DFT results

MACE-MPA-0 (machine-learned potential) run on lead calcium zirconium oxide (PbCaZr2O6) (Cmmm, #65) finished: energy of formation = -2.95 eV per atom
PBEsol run on In2PAs (P-4m2) finished: volume = 26.8 Å³ per atom